Calculated properties

Crystal  Case  Functional  Result
the reaction Ru(C2H5)Cp(CO)2* + O* → Ru(cyclo[CCHCHCHCH])(C2H5)(CO)2* + OH* on Ru(10-15)  -  rev-vdW-DF2  carbon-hydrogen distance in the activated complex (bond being broken) 1.34 Å; length of the forming H-O bond in the transition state 1.28 Å; absolute value of the transition-state imaginary frequency, frozen slab 1309 cm⁻¹; q_ads(TS), net Bader charge -1.76 e; ΔZPE‡ (forward) -0.08 eV
decomposition CH3CHCH3* → CH3CCH3* + H* over Al-terminated γ-TiAl(110)  -  rev-vdW-DF2  carbon-hydrogen distance in the activated complex (bond being broken) 1.74 Å; absolute value of the transition-state imaginary frequency, frozen slab 841 cm⁻¹; q_ads(TS), net Bader charge -1.27 e; ΔZPE‡ (forward) -0.21 eV
the reaction cyclo[C(CHCH)CHCHCHCH]* + O* → cyclo[C(CHC)CHCHCHCH]* + OH* on Ni(111)  -  rev-vdW-DF2  carbon-hydrogen distance in the activated complex (bond being broken) 1.43 Å; length of the forming H-O bond in the transition state 1.27 Å; absolute value of the transition-state imaginary frequency, frozen slab 1630 cm⁻¹; q_ads(TS), net Bader charge -1.38 e; ΔZPE‡ (forward) -0.16 eV
reaction Ni(CH2CHCH2)(Cp)* → Ni(cyclo[CCHCHCHCH])(CH2CHCH2)* + H* on Al/Ni-terminated NiAl(110) precovered with 2.1 CH2CHCH2 per nm²  0.94 nm² cell  rev-vdW-DF2  carbon-hydrogen distance in the activated complex (bond being broken) 1.61 Å; absolute value of the transition-state imaginary frequency, frozen slab 931 cm⁻¹; q_ads(TS), net Bader charge -0.31 e; ΔZPE‡ (forward) -0.18 eV
the reaction CH2CHCH2* + O* → CH2CHCH* + OH* on Mo(110)  -  rev-vdW-DF2  carbon-hydrogen distance in the activated complex (bond being broken) 1.55 Å; length of the forming H-O bond in the transition state 1.22 Å; absolute value of the transition-state imaginary frequency, frozen slab 1419 cm⁻¹; q_ads(TS), net Bader charge -1.82 e; ΔZPE‡ (forward) -0.13 eV
CH3CHCH(a) → CH3CCH(a) + H(a) on the Si-terminated (111) face of CoSi2  -  rev-vdW-DF2  carbon-hydrogen distance in the activated complex (bond being broken) 1.58 Å; absolute value of the transition-state imaginary frequency, frozen slab 1270 cm⁻¹; q_ads(TS), net Bader charge -1.37 e; ΔZPE‡ (forward) -0.18 eV
the reaction Rh(acac)3* → Rh(CH3C(O)CHC(CH2)O)(acac)2* + H* on Rh(111) precovered with 5.1 H per nm²  1.57 nm² cell, acac: acetylacetonate  rev-vdW-DF2  carbon-hydrogen distance in the activated complex (bond being broken) 1.39 Å; absolute value of the transition-state imaginary frequency, frozen slab 669 cm⁻¹; q_ads(TS), net Bader charge -0.60 e; ΔZPE‡ (forward) -0.13 eV
CH2C(CH)CH2* → CH2C(C)CH2* + H* on the Al-terminated θ-CuAl2(001) surface  -  rev-vdW-DF2  carbon-hydrogen distance in the activated complex (bond being broken) 1.86 Å; absolute value of the transition-state imaginary frequency, frozen slab 953 cm⁻¹; q_ads(TS), net Bader charge -2.90 e; ΔZPE‡ (forward) -0.17 eV